First-principles data

hcp Co (P63/mmc), Zr on Co's site by RPBE => local magnetic moment on the solute atom -0.4 μ_B, ΔM_tot (defective minus pristine cell) -4.5 μ_B